Computed values

r2SCAN+rVV10 predicts that an F atom (bonded to C, and to Hf of the surface) of intact adsorbed hexafluoroacetylacetone (enol) on OH-terminated m-HfO2(-111) (terminal OH: 2.3 nm⁻², bridging OH: 2.3 nm⁻²) (coverage 0.76 × 10¹⁴ cm⁻²) (remark: at best metastable, as a reacted form is lower; a bond of the surface opens) has a bond length F-C of 1.40 Å, a bond length F-Hf (to the surface) of 2.49 Å and a height above the adsorbate-free surface's top heavy atom of 0.6 Å.
r2SCAN+rVV10 gives an F atom (bonded to C) of gaseous fluoromethane (CH3F) (single molecule in vacuum) a bond length F-C of 1.39 Å.
r2SCAN+rVV10 predicts that an F atom (in a molecule with no bond to the surface; bonded to C; one of 6 alike) of intact adsorbed hexafluoroacetylacetone (enol) on amorphous SiO2 surface with OH at an areal density of 4.1 nm⁻² (coverage 0.69 × 10¹⁴ cm⁻²) (remark: one small patch, and a learned potential made the glass; the surface is metastable, as it has a lower form) has a bond length F-C of 1.33 Å and a height above the adsorbate-free surface's top heavy atom of 2.2 Å.
r²SCAN predicts that Si-site vanadium next to interstitial F in 4H-SiC (4H structure, net charge +1, Cs-symmetric geometry) (remark: further local modes may be missing) has a bond length F-C (at the defect) of 1.452 Å and a net spin moment of 1 μB.
r2SCAN+rVV10 gives an F atom (in C5H6F3O2; bonded to C; one of 3 alike) of reacted trifluoroacetylacetone (enol) (turned into C5H6F3O2 (with H from the slab, on Si)) on Si(100)-(2×1):H with H–Si–Si–H dimers (coverage 0.85 × 10¹⁴ cm⁻²) (remark: other products may be lower) a bond length F-C of 1.35 Å and a height above the adsorbate-free surface's top heavy atom of 1.9 Å.